Calculated properties

Calculations on the (100) surface of B5N4P (space group I-4) (12.1 Å film) with DFT-PBEsol yield an electron affinity of 4.63 eV.